First-principles data

Formula, Case, Method, Remark, Activation barrier (from the adsorbed state) [eV], Transition-state energy (relative to the separated reactants) [eV], Reverse barrier (from the adsorbed products) [eV], "Overall barrier (largest rise from any state to a later one, desorption included) [eV]"
α-cristobalite SiO2(101) terminated by 4.9 non-geminal single silanol groups per nm², "reaction O-SbI2* + H2O → O-SbI(OH)* + HI (co-reactant's ligand exchange; following O-H* + SbI3 → O-SbI2* + HI; the grafted Sb is bonded to one O of the surface), in-plane supercell area 1.63 nm²", r2SCAN+rVV10, this method missed its lab check on barriers; a lower path may exist, 1.10, 0.36, 0.05, 1.34